compound  space group  method  energy above the convex hull [meV/atom]  atomisation energy per atom [eV per atom]  ρ [g/cm3]  formation energy with SOC [eV per atom]
Sn$_2$SF$_2$  #12  r²SCAN+rVV10  51  3.98  5.07  -1.614